compound & symmetry & method & remark & energy of mixing ΔE$_{mix}$ (reference states: BaMg$_{2}$P$_{2}$O$_{8}$ and BaMg$_{2}$N$_{2}$O$_{8}$, both in space group P$\bar{3}$) [meV/atom] \\
\hline
BaMg$_{2}$NO$_{8}$P & No. 143 & MACE-MPA-0+D3(BJ) (machine-learned potential) & doubtful: the cell and its end members may not have kept one structure & 15.15 \\